Simulation summary

Calculations on Sn on the Zr site in m-zirconia (charge +1, spin 1/2, about C1 symmetry, nucleus: Zr with 7 O at 2.05 to 2.27 Å, 2.27 Å from the atom with the most spin) with DD-PBE0 on HSE06 geometries yield an e²qQ/h (⁹¹Zr) of -32.6 MHz and an atomic spin population (Voronoi partitioning) of -0.013 electrons.